Relaxed structures from a DFT study of Cd on Zn's site at the threading edge (a-type) dislocation in ZnO (P63mc)

They can include metastable forms and reference structures, such as a clean host or a free molecule. Learned potentials proposed many of the starting structures, and made any amorphous part.

The defect in the dipole's cell (CdO340Zn339, charge -2), relaxed in r2SCAN:
680
Lattice="27.3351 0 0 1.646 28.0585 -0.0001 0 0 10.4225" pbc="T T T"
Zn 12.366 14.824 -0.001
Zn 9.267 14.922 0.001
Zn 13.93 17.626 0.001
Zn 4.57 17.655 0
Zn 7.69 17.749 0.004
Zn 10.829 17.738 0.005
Zn 18.672 20.259 0
Zn 27.142 20.265 -0.001
Zn 6.054 20.528 0.001
Zn 12.456 20.52 0.002
Zn 9.259 20.56 0.002
Zn 22.9 25.5 0.005
O 12.086 8.972 1.947
O 6.358 9.096 1.942
O 9.245 9.305 1.907
O 7.704 12.093 1.946
O 10.824 12.053 1.944
O 21.384 14.155 1.941
O 24.444 14.158 1.94
O 22.909 16.94 1.91
O 19.937 17.184 1.936
O 25.881 17.19 1.934
O 21.536 20 1.886
O 24.274 19.999 1.884
O 20.985 22.858 1.942
O 24.822 22.854 1.942
O 19.57 0.198 1.986
O 22.942 0.177 1.986
O 16.161 0.339 1.982
O 26.362 0.277 1.982
O 2.476 0.443 1.982
O 12.731 0.54 1.985
O 5.919 0.623 1.987
O 9.321 0.663 1.989
O 21.263 2.899 1.98
O 24.634 2.914 1.98
O 0.711 3.02 1.98
O 17.893 2.965 1.98
O 14.485 3.123 1.981
O 4.159 3.201 1.984
O 7.618 3.432 1.999
O 11.043 3.358 1.993
O 22.945 5.635 1.975
O 19.618 5.666 1.975
O 26.286 5.681 1.975
O 2.33 5.811 1.975
O 16.276 5.771 1.975
O 12.88 5.968 1.979
O 5.77 6.056 1.984
O 9.368 6.33 2.008
O 21.336 8.454 1.967
O 24.524 8.46 1.966
O 18.171 8.55 1.967
O 27.689 8.569 1.965
O 15.07 8.728 1.966
O 3.441 8.774 1.961
O 22.92 11.287 1.957
O 19.826 11.357 1.96
O 26.013 11.368 1.958
O 1.714 11.585 1.959
O 16.784 11.555 1.964
O 13.789 11.788 1.96
O 4.687 11.867 1.953
O 18.372 14.377 1.954
O 27.453 14.396 1.95
O 15.376 14.616 1.962
O 3.108 14.663 1.958
O 12.371 14.833 1.961
O 6.144 14.871 1.96
O 9.267 14.928 1.962
O 16.956 17.446 1.958
O 1.526 17.47 1.955
O 13.93 17.632 1.966
O 4.571 17.659 1.964
O 7.69 17.749 1.968
O 10.83 17.739 1.968
O 18.642 20.272 1.959
O 27.168 20.275 1.958
O 2.902 20.426 1.961
O 15.589 20.416 1.963
O 6.061 20.521 1.967
O 12.45 20.515 1.969
O 9.26 20.553 1.97
O 17.623 23.038 1.976
O 28.196 23.024 1.974
O 4.244 23.184 1.973
O 14.264 23.196 1.975
O 7.595 23.269 1.975
O 10.929 23.274 1.976
O 22.901 25.48 2.004
O 19.477 25.624 1.987
O 26.333 25.598 1.986
O 2.443 25.763 1.979
O 16.05 25.813 1.981
O 5.873 25.924 1.98
O 9.267 25.993 1.982
O 12.649 25.956 1.982
Zn 22.905 18.76 2.526
Cd 22.904 21.759 2.498
Zn 19.562 2.08 2.599
Zn 22.95 2.058 2.599
Zn 16.152 2.222 2.598
Zn 26.364 2.156 2.6
Zn 2.475 2.325 2.599
Zn 12.715 2.43 2.599
Zn 5.935 2.514 2.6
Zn 9.316 2.555 2.604
Zn 17.923 4.838 2.599
Zn 21.274 4.77 2.6
Zn 24.624 4.787 2.6
Zn 0.667 4.892 2.599
Zn 14.538 4.995 2.598
Zn 4.093 5.072 2.6
Zn 11.082 5.234 2.613
Zn 7.593 5.32 2.612
Zn 19.726 7.527 2.604
Zn 22.932 7.499 2.604
Zn 26.138 7.541 2.603
Zn 1.965 7.648 2.602
Zn 16.563 7.619 2.604
Zn 5.027 7.812 2.602
Zn 13.481 7.761 2.602
Zn 10.534 7.991 2.602
Zn 21.352 10.309 2.603
Zn 24.493 10.315 2.602
Zn 18.24 10.403 2.605
Zn 27.604 10.422 2.602
Zn 3.305 10.624 2.597
Zn 15.2 10.58 2.603
Zn 12.204 10.813 2.592
Zn 6.273 10.931 2.599
Zn 9.254 11.11 2.591
Zn 22.916 13.134 2.592
Zn 19.808 13.204 2.596
Zn 26.025 13.215 2.593
Zn 1.709 13.439 2.594
Zn 16.79 13.409 2.599
Zn 13.793 13.639 2.599
Zn 4.698 13.713 2.6
Zn 7.723 13.925 2.608
Zn 10.79 13.886 2.606
Zn 21.347 15.991 2.577
Zn 24.474 15.994 2.575
Zn 18.357 16.229 2.59
Zn 27.467 16.246 2.587
Zn 3.114 16.516 2.599
Zn 15.376 16.472 2.6
Zn 6.158 16.718 2.608
Zn 12.346 16.681 2.607
Zn 9.257 16.775 2.611
Zn 20.021 19.031 2.579
Zn 25.791 19.035 2.578
Zn 1.417 19.326 2.595
Zn 17.067 19.304 2.596
Zn 4.506 19.516 2.6
Zn 13.993 19.49 2.602
Zn 7.667 19.608 2.604
Zn 10.846 19.598 2.605
Zn 19.284 22.055 2.57
Zn 26.526 22.057 2.568
Zn 2.584 22.271 2.582
Zn 15.912 22.262 2.584
Zn 5.936 22.385 2.593
Zn 9.263 22.42 2.597
Zn 12.581 22.379 2.594
Zn 21.146 24.7 2.593
Zn 24.652 24.695 2.593
Zn 17.718 24.909 2.59
Zn 28.094 24.891 2.59
Zn 4.194 25.057 2.593
Zn 7.586 25.143 2.597
Zn 10.95 25.148 2.598
Zn 14.317 25.07 2.595
Zn 22.896 27.38 2.596
Zn 19.477 27.505 2.598
Zn 26.321 27.476 2.6
Zn 2.435 27.643 2.597
Zn 16.046 27.698 2.596
Zn 5.883 27.807 2.597
Zn 12.645 27.84 2.599
Zn 9.275 27.875 2.601
Zn 7.881 8.191 2.69
O 10.559 7.964 4.544
O 9.25 11.091 4.537
O 21.348 15.982 4.532
O 24.475 15.986 4.53
O 22.905 18.765 4.477
O 20.045 19.033 4.541
O 25.767 19.041 4.541
O 19.563 2.095 4.588
O 22.951 2.075 4.588
O 16.155 2.234 4.588
O 26.361 2.173 4.587
O 2.471 2.347 4.588
O 12.715 2.442 4.592
O 5.929 2.52 4.594
O 9.315 2.556 4.597
O 21.276 4.784 4.581
O 24.624 4.804 4.581
O 0.663 4.91 4.582
O 17.927 4.852 4.581
O 14.542 5.008 4.584
O 4.089 5.088 4.586
O 11.076 5.242 4.6
O 7.583 5.298 4.606
O 19.729 7.532 4.572
O 22.932 7.506 4.572
O 26.137 7.549 4.57
O 16.57 7.62 4.569
O 1.966 7.655 4.566
O 5.03 7.812 4.56
O 13.494 7.759 4.563
O 7.893 8.009 4.578
O 21.351 10.308 4.567
O 24.495 10.314 4.566
O 18.239 10.399 4.569
O 27.609 10.418 4.565
O 3.312 10.618 4.564
O 15.199 10.573 4.569
O 12.206 10.814 4.556
O 6.289 10.903 4.555
O 22.916 13.127 4.553
O 19.802 13.197 4.558
O 26.033 13.208 4.555
O 1.719 13.43 4.562
O 16.782 13.399 4.566
O 13.786 13.631 4.568
O 4.713 13.696 4.564
O 7.729 13.908 4.563
O 10.783 13.873 4.563
O 18.358 16.221 4.556
O 27.466 16.24 4.553
O 3.119 16.504 4.567
O 15.374 16.462 4.57
O 6.162 16.706 4.572
O 12.34 16.67 4.572
O 9.256 16.765 4.573
O 1.401 19.316 4.567
O 17.083 19.292 4.568
O 4.5 19.507 4.574
O 13.999 19.479 4.576
O 7.666 19.601 4.577
O 10.846 19.59 4.578
O 19.327 22.055 4.597
O 26.484 22.061 4.595
O 2.574 22.274 4.582
O 15.922 22.261 4.584
O 5.933 22.388 4.582
O 9.262 22.422 4.583
O 12.583 22.379 4.583
O 21.176 24.664 4.604
O 24.622 24.659 4.604
O 17.727 24.914 4.588
O 28.086 24.902 4.587
O 4.19 25.071 4.585
O 14.32 25.078 4.586
O 7.584 25.154 4.586
O 10.95 25.157 4.586
O 22.897 27.393 4.594
O 19.484 27.502 4.595
O 26.315 27.476 4.595
O 2.432 27.663 4.588
O 16.049 27.71 4.589
O 5.879 27.823 4.588
O 12.646 27.85 4.59
O 9.274 27.886 4.59
O 22.903 21.704 4.803
Zn 9.325 6.371 5.137
Zn 19.569 0.211 5.206
Zn 22.941 0.192 5.207
Zn 16.166 0.348 5.202
Zn 26.355 0.289 5.204
Zn 2.474 0.464 5.203
Zn 5.919 0.634 5.203
Zn 12.732 0.555 5.202
Zn 9.323 0.671 5.204
Zn 21.262 2.91 5.204
Zn 24.634 2.929 5.202
Zn 0.71 3.036 5.2
Zn 17.891 2.977 5.201
Zn 14.483 3.135 5.198
Zn 4.161 3.217 5.198
Zn 7.619 3.419 5.199
Zn 11.038 3.369 5.197
Zn 22.945 5.639 5.2
Zn 19.615 5.668 5.198
Zn 26.289 5.686 5.195
Zn 2.34 5.815 5.184
Zn 16.267 5.771 5.189
Zn 12.857 5.969 5.17
Zn 5.791 6.061 5.166
Zn 21.337 8.449 5.205
Zn 18.173 8.54 5.204
Zn 24.525 8.456 5.204
Zn 27.69 8.56 5.202
Zn 15.078 8.713 5.204
Zn 3.442 8.762 5.201
Zn 12.1 8.964 5.195
Zn 6.38 9.066 5.201
Zn 9.256 9.28 5.175
Zn 22.921 11.281 5.205
Zn 19.825 11.351 5.207
Zn 26.018 11.361 5.204
Zn 16.784 11.544 5.206
Zn 1.718 11.576 5.202
Zn 4.696 11.848 5.201
Zn 13.792 11.778 5.204
Zn 10.822 12.038 5.2
Zn 7.709 12.077 5.204
Zn 21.383 14.153 5.197
Zn 24.448 14.156 5.196
Zn 18.369 14.373 5.199
Zn 27.46 14.391 5.196
Zn 15.372 14.607 5.206
Zn 3.118 14.651 5.202
Zn 12.366 14.824 5.211
Zn 6.15 14.862 5.21
Zn 9.267 14.921 5.213
Zn 22.911 16.959 5.156
Zn 19.946 17.188 5.183
Zn 25.872 17.196 5.181
Zn 16.961 17.44 5.206
Zn 1.524 17.464 5.203
Zn 13.929 17.626 5.213
Zn 4.57 17.655 5.212
Zn 7.69 17.749 5.216
Zn 10.829 17.738 5.217
Zn 21.585 19.986 5.244
Zn 24.223 19.989 5.242
Zn 18.67 20.265 5.199
Zn 27.141 20.272 5.198
Zn 2.885 20.428 5.21
Zn 15.606 20.416 5.212
Zn 6.054 20.528 5.213
Zn 12.457 20.52 5.214
Zn 9.259 20.56 5.214
Zn 17.661 23.041 5.205
Zn 28.159 23.03 5.205
Zn 4.229 23.198 5.205
Zn 14.279 23.207 5.206
Zn 7.59 23.284 5.207
Zn 10.933 23.287 5.208
Zn 22.899 25.499 5.204
Zn 19.497 25.609 5.204
Zn 26.309 25.584 5.205
Zn 2.434 25.78 5.204
Zn 16.059 25.825 5.203
Zn 5.869 25.941 5.204
Zn 9.268 26.008 5.206
Zn 12.653 25.97 5.204
Zn 21.118 22.797 5.269
Zn 24.686 22.793 5.268
O 9.245 9.305 7.118
O 22.909 16.95 7.104
O 19.948 17.195 7.144
O 25.87 17.2 7.142
O 19.569 0.199 7.197
O 22.943 0.178 7.197
O 16.167 0.33 7.195
O 26.355 0.267 7.194
O 2.473 0.439 7.194
O 12.734 0.537 7.197
O 5.919 0.621 7.198
O 9.322 0.661 7.2
O 21.263 2.898 7.192
O 24.635 2.914 7.191
O 0.709 3.016 7.191
O 17.892 2.965 7.191
O 14.487 3.119 7.193
O 4.158 3.2 7.195
O 7.618 3.432 7.21
O 11.044 3.357 7.204
O 22.946 5.635 7.186
O 19.618 5.666 7.186
O 26.286 5.681 7.186
O 2.329 5.81 7.187
O 16.276 5.772 7.187
O 12.881 5.967 7.19
O 5.769 6.056 7.195
O 9.369 6.328 7.219
O 21.336 8.455 7.178
O 24.524 8.46 7.177
O 18.171 8.551 7.179
O 27.689 8.57 7.176
O 15.07 8.729 7.177
O 3.44 8.774 7.173
O 12.086 8.972 7.159
O 6.357 9.096 7.154
O 22.92 11.287 7.168
O 19.827 11.359 7.171
O 26.013 11.37 7.169
O 1.712 11.588 7.17
O 16.785 11.557 7.175
O 13.789 11.789 7.171
O 4.686 11.868 7.164
O 7.704 12.094 7.158
O 10.824 12.053 7.156
O 21.386 14.159 7.153
O 24.442 14.163 7.151
O 18.376 14.383 7.166
O 27.45 14.401 7.162
O 15.378 14.618 7.174
O 3.107 14.665 7.169
O 12.372 14.834 7.173
O 6.143 14.872 7.172
O 9.267 14.929 7.173
O 16.963 17.45 7.172
O 1.52 17.474 7.169
O 13.933 17.633 7.177
O 4.568 17.66 7.175
O 7.689 17.749 7.179
O 10.831 17.74 7.18
O 21.572 20.066 7.168
O 24.239 20.065 7.166
O 18.661 20.27 7.157
O 27.15 20.274 7.155
O 2.891 20.425 7.173
O 15.601 20.416 7.176
O 6.057 20.521 7.179
O 12.454 20.515 7.18
O 9.26 20.552 7.182
O 21.13 22.794 7.25
O 24.675 22.79 7.248
O 17.657 23.028 7.19
O 28.162 23.013 7.189
O 4.233 23.18 7.186
O 14.275 23.192 7.188
O 7.592 23.267 7.187
O 10.932 23.272 7.188
O 22.9 25.501 7.198
O 19.499 25.598 7.197
O 26.309 25.571 7.197
O 2.434 25.755 7.192
O 16.059 25.806 7.193
O 5.87 25.921 7.192
O 9.267 25.991 7.193
O 12.652 25.953 7.193
Zn 22.907 18.755 7.745
Zn 22.904 21.659 7.727
Zn 19.561 2.08 7.81
Zn 22.951 2.058 7.811
Zn 26.361 2.149 7.81
Zn 16.154 2.215 7.808
Zn 2.473 2.322 7.81
Zn 12.716 2.428 7.81
Zn 5.935 2.513 7.812
Zn 9.317 2.554 7.815
Zn 17.923 4.837 7.81
Zn 21.274 4.769 7.812
Zn 24.625 4.786 7.812
Zn 0.666 4.889 7.81
Zn 14.539 4.993 7.809
Zn 4.093 5.07 7.811
Zn 11.083 5.233 7.824
Zn 7.593 5.32 7.823
Zn 19.726 7.527 7.815
Zn 22.932 7.499 7.815
Zn 26.138 7.541 7.815
Zn 1.964 7.648 7.813
Zn 16.563 7.619 7.815
Zn 5.026 7.812 7.813
Zn 13.482 7.76 7.813
Zn 10.533 7.99 7.813
Zn 21.352 10.31 7.814
Zn 24.492 10.316 7.813
Zn 18.241 10.404 7.816
Zn 27.603 10.423 7.813
Zn 3.303 10.625 7.808
Zn 15.201 10.581 7.814
Zn 12.205 10.813 7.803
Zn 6.273 10.932 7.81
Zn 9.254 11.111 7.802
Zn 22.916 13.134 7.803
Zn 19.81 13.207 7.807
Zn 26.024 13.217 7.804
Zn 1.706 13.443 7.804
Zn 16.793 13.412 7.809
Zn 13.795 13.64 7.811
Zn 4.696 13.714 7.811
Zn 7.722 13.926 7.82
Zn 10.79 13.886 7.817
Zn 21.354 15.996 7.787
Zn 24.467 15.999 7.786
Zn 18.368 16.237 7.801
Zn 27.457 16.254 7.798
Zn 3.108 16.519 7.81
Zn 15.382 16.475 7.812
Zn 6.155 16.719 7.819
Zn 12.349 16.682 7.818
Zn 9.257 16.777 7.822
Zn 20.04 19.04 7.786
Zn 25.774 19.043 7.783
Zn 1.399 19.332 7.807
Zn 17.085 19.31 7.808
Zn 4.498 19.518 7.811
Zn 14.001 19.492 7.812
Zn 7.665 19.609 7.815
Zn 10.848 19.599 7.816
Zn 19.335 22.043 7.769
Zn 26.474 22.044 7.768
Zn 2.564 22.272 7.79
Zn 15.931 22.262 7.792
Zn 5.93 22.385 7.803
Zn 9.263 22.42 7.808
Zn 12.587 22.379 7.804
Zn 21.181 24.681 7.805
Zn 24.615 24.675 7.805
Zn 17.731 24.901 7.802
Zn 28.081 24.883 7.803
Zn 4.189 25.055 7.804
Zn 7.584 25.142 7.809
Zn 10.951 25.147 7.81
Zn 14.322 25.067 7.806
Zn 22.896 27.386 7.812
Zn 19.484 27.487 7.806
Zn 26.314 27.457 7.807
Zn 2.431 27.637 7.807
Zn 16.05 27.692 7.806
Zn 5.882 27.805 7.808
Zn 12.647 27.838 7.81
Zn 9.275 27.874 7.812
Zn 7.88 8.193 7.902
O 9.25 11.091 9.748
O 21.347 15.978 9.742
O 24.476 15.981 9.741
O 22.908 18.731 9.685
O 20.03 19.023 9.742
O 25.787 19.028 9.739
O 19.563 2.097 9.8
O 22.952 2.076 9.8
O 16.155 2.235 9.798
O 26.362 2.175 9.797
O 2.472 2.347 9.798
O 12.715 2.442 9.803
O 5.929 2.521 9.805
O 9.315 2.557 9.808
O 21.275 4.784 9.792
O 24.624 4.804 9.792
O 0.664 4.911 9.792
O 17.927 4.852 9.793
O 14.542 5.008 9.795
O 4.09 5.088 9.797
O 11.076 5.243 9.811
O 7.583 5.298 9.817
O 19.729 7.532 9.783
O 22.932 7.506 9.783
O 26.138 7.549 9.781
O 16.57 7.62 9.78
O 1.966 7.654 9.777
O 5.031 7.812 9.771
O 13.493 7.759 9.774
O 7.893 8.009 9.789
O 10.559 7.964 9.755
O 21.351 10.307 9.778
O 24.495 10.313 9.777
O 18.239 10.398 9.78
O 27.61 10.417 9.776
O 3.312 10.618 9.775
O 15.199 10.572 9.78
O 12.206 10.814 9.767
O 6.289 10.902 9.767
O 22.916 13.125 9.764
O 19.801 13.195 9.768
O 26.035 13.205 9.766
O 1.72 13.429 9.772
O 16.781 13.398 9.777
O 13.785 13.631 9.779
O 4.713 13.695 9.775
O 7.729 13.908 9.774
O 10.783 13.873 9.774
O 18.358 16.219 9.766
O 27.467 16.238 9.763
O 3.119 16.503 9.778
O 15.374 16.461 9.781
O 6.162 16.706 9.783
O 12.34 16.67 9.783
O 9.256 16.765 9.784
O 1.404 19.316 9.779
O 17.082 19.293 9.781
O 4.501 19.507 9.784
O 13.998 19.479 9.786
O 7.666 19.601 9.788
O 10.846 19.59 9.788
O 22.905 21.689 9.842
O 19.302 22.044 9.786
O 26.508 22.048 9.784
O 2.578 22.274 9.789
O 15.917 22.261 9.791
O 5.934 22.388 9.792
O 9.262 22.422 9.793
O 12.582 22.379 9.793
O 21.176 24.688 9.81
O 24.622 24.682 9.811
O 17.726 24.915 9.799
O 28.086 24.903 9.799
O 4.191 25.072 9.795
O 14.319 25.079 9.796
O 7.584 25.155 9.796
O 10.95 25.157 9.797
O 22.897 27.395 9.811
O 19.482 27.506 9.801
O 26.317 27.479 9.802
O 2.433 27.663 9.798
O 16.048 27.71 9.799
O 5.88 27.823 9.799
O 9.274 27.887 9.801
O 12.646 27.85 9.801
Zn 9.325 6.371 10.348
Zn 19.567 0.212 10.416
Zn 22.944 0.193 10.417
Zn 16.165 0.349 10.412
Zn 26.356 0.291 10.413
Zn 2.474 0.465 10.414
Zn 5.919 0.634 10.414
Zn 12.732 0.555 10.413
Zn 9.323 0.672 10.415
Zn 21.262 2.91 10.415
Zn 24.635 2.929 10.414
Zn 0.711 3.037 10.411
Zn 17.89 2.978 10.412
Zn 14.482 3.135 10.408
Zn 4.161 3.217 10.409
Zn 7.619 3.419 10.41
Zn 11.038 3.37 10.408
Zn 22.945 5.639 10.411
Zn 19.615 5.668 10.409
Zn 26.289 5.686 10.406
Zn 2.34 5.815 10.395
Zn 16.266 5.771 10.4
Zn 12.857 5.97 10.381
Zn 5.791 6.061 10.377
Zn 21.337 8.449 10.416
Zn 18.173 8.54 10.415
Zn 24.525 8.455 10.415
Zn 27.69 8.56 10.413
Zn 15.078 8.713 10.415
Zn 3.442 8.762 10.412
Zn 12.099 8.964 10.406
Zn 6.38 9.066 10.413
Zn 9.256 9.28 10.386
Zn 19.825 11.349 10.418
Zn 22.921 11.279 10.417
Zn 26.019 11.36 10.416
Zn 16.784 11.544 10.417
Zn 1.718 11.575 10.412
Zn 4.696 11.848 10.412
Zn 13.792 11.777 10.415
Zn 10.822 12.038 10.411
Zn 7.709 12.078 10.415
Zn 21.382 14.149 10.408
Zn 24.45 14.151 10.407
Zn 18.368 14.372 10.409
Zn 27.461 14.39 10.406
Zn 15.372 14.607 10.416
Zn 3.118 14.651 10.413
Zn 6.15 14.862 10.421
Zn 22.911 16.94 10.388
Zn 19.947 17.185 10.398
Zn 25.872 17.192 10.397
Zn 16.962 17.44 10.414
Zn 1.523 17.463 10.411
Zn 21.588 19.981 10.392
Zn 24.227 19.982 10.39
Zn 2.888 20.43 10.419
Zn 15.605 20.417 10.421
Zn 21.087 22.8 10.39
Zn 24.717 22.794 10.391
Zn 17.655 23.04 10.413
Zn 28.164 23.028 10.412
Zn 4.23 23.199 10.415
Zn 14.277 23.207 10.415
Zn 7.59 23.284 10.418
Zn 10.933 23.287 10.418
Zn 19.495 25.615 10.417
Zn 26.312 25.59 10.418
Zn 2.434 25.781 10.414
Zn 16.059 25.826 10.413
Zn 5.869 25.942 10.415
Zn 9.268 26.009 10.417
Zn 12.653 25.971 10.415
